Calculated properties

| Formula | Space group | Theory | N(E) within ~0.2 eV of E_F [states/eV per atom] |
|---|---|---|---|
| Cr4W5 | I4/mmm, tetragonal | SCAN | 0.491 |
| Ti4MoCo3 | P4/mmm | r²SCAN | 0.902 |
| Al4PtGe | P4/mmm, tetragonal | HSE | 0.145 |
| Cu3AsTe4 | Pm, monoclinic | r2SCAN-L | 0.553 |